SiO2 on Si(001) under 1.5% biaxial tension, model's 3 Si atoms bonded to three Si and one O in the Si in a stack
functional: PBEsol on HSE06 geometries
remark: atoms' shifts narrowly missed their lab check; one small model of the interface; the frozen core made Si's shifts 12% too large in test molecules
average Si 2p binding-energy shift in the initial-state approximation, referenced to the mean of the interior Si atoms: 0.34 eV
minimum initial-state Si 2p core-level shift relative to the mean line inside the Si: 0.07 eV
highest initial-state Si 2p XPS chemical shift from the mean peak position inside the silicon: 0.63 eV

interface model of orthorhombic Hf0.5Zr0.5O2(100) on a-SiO2, model's 36 Si atoms bonded to four O in the amorphous SiO2 in a stack
functional: PBEsol on HSE06 geometries
remark: atoms' shifts narrowly missed their lab check; one small model of the interface; the alloy is an ordered stand-in; the frozen core made Si's shifts 12% too large in test molecules
average initial-state Si 2p core-level shift relative to the mean binding energy inside the amorphous SiO2: -0.07 eV
lowest initial-state Si 2p BE shift with respect to the average line position inside the a-SiO2: -0.56 eV
maximum Si 2p binding-energy shift in the initial-state approximation, referenced to the mean in the amorphous SiO2 interior: 0.42 eV

HfO2/SiO2 on Si(110), model's 20 Si atoms bonded to three Si and one O in the Si in a stack
functional: PBEsol on HSE06 geometries
remark: atoms' shifts narrowly missed their lab check; one small model of the interface; the frozen core made Si's shifts 12% too large in test molecules
average Si 2p binding-energy shift in the initial-state approximation, referenced to the mean of the interior Si atoms: 0.36 eV
minimum initial-state Si 2p core-level shift relative to the mean line inside the Si: -0.10 eV
highest initial-state Si 2p XPS chemical shift from the mean peak position inside the silicon: 0.90 eV

Al2O3 on a 4H-SiC(0001) substrate, model's 2 Si atoms bonded to three C and one H in the 4H-SiC in a stack
functional: PBEsol on HSE06 geometries
remark: atoms' shifts narrowly missed their lab check; one small model of the interface; the frozen core made Si's shifts 12% too large in test molecules
mean initial-state Si 2p binding-energy shift (relative to the mean line inside the 4H-SiC): -0.34 eV
lowest initial-state Si 2p binding-energy shift (relative to the mean line inside the 4H-SiC): -0.35 eV
highest initial-state Si 2p binding-energy shift (relative to the mean line inside the 4H-SiC): -0.34 eV